Ag2InGaS4 in C2/m, monoclinic by GGA-PBEsol -> electron effective mass 0.17 electron masses
Mg6S4TeSe in P1, triclinic by GGA-PBEsol -> electron effective mass 0.23 electron masses
AuBiTe3 in Cmc21 by r²SCAN -> electron effective mass 0.28 electron masses
Cs3KRb2S6 in Imm2 by optB88-vdW -> electron effective mass 0.66 electron masses
Sb3AsS6 in P21/m by rVV10 (remark: doubtful: the gap is so narrow that the bands may be inverted) -> electron effective mass 0.30 electron masses
Al2Si2P3Br3 in P31m by mTASK -> electron effective mass 0.77 electron masses
PbAt2 in P6_3mc, hexagonal by rVV10 -> electron effective mass 0.19 electron masses
La2AgAs2S in C2/m by BEEF-vdW (remark: doubtful) -> electron effective mass 0.62 electron masses